r²SCAN gives Ti₅Ge₃O (No. 193) (remark: without LO-TO splitting) a top zone-centre optical mode of 514 cm^-1.

r²SCAN gives SnGeSiO₆ (No. 149) (remark: signs depend on the cell's orientation) a clamped-ion electro-optic coefficient r22 of -0.10 pm/V and a clamped-ion electro-optic coefficient r41 of 0.00 pm/V.